Computed values

Cd₂SnGeO₆ [R3]; GGA-PBE; Hill shear modulus 74.56 GPa; Hill-averaged Young's modulus 191.7 GPa; elastic stiffness coefficient c11 296.6 GPa; elastic stiffness coefficient c12 128.7 GPa; elastic stiffness coefficient c13 90.26 GPa